1. bare In0.5Ga0.5As(110), surface Ga atom (bonded to 3 As, and to O of the adsorbate; 0.6 Å below the adsorbate-free surface's top heavy atom) beside intact adsorbed acetic acid, coverage 0.69 per nm²: r²SCAN ΔSCF on r²SCAN+rVV10 geometries (remark: its lab check passed, but had no case like this; the alloy is an ordered stand-in; its calibration, in a metal, may not carry over) Ga 2p3/2 core ionization energy (relative to the vacuum level of the surface with no adsorbate, calibrated using one experimental peak) 1121.93 eV
2. clean (110)-oriented GaAs surface, surface Ga atom (bonded to 3 As, and to N of the adsorbate; 0.2 Å below the adsorbate-free surface's top heavy atom) beside intact adsorbed SiH(NMe2)3, coverage 0.74 × 10¹⁴ cm⁻²: r²SCAN ΔSCF on r²SCAN+rVV10 geometries (remark: its lab check passed, but had no case like this; its calibration, in a metal, may not carry over) Ga 2p3/2 core ionization energy (relative to the vacuum level of the surface with no adsorbate, calibrated using one experimental peak) 1121.90 eV